Task: estimate the r²SCAN result for the Mo-Ru compound MoRu (P-6m2, hexagonal) (at 7.5 GPa) (remark: without LO-TO splitting).
Answer: highest zone-center phonon 163 cm⁻¹

Q: What does HSE give for MgSc2SiO6 (P-6m2) (on the lattice of MgIn2SiO6)?
A: The theoretical band gap is 3.11 eV.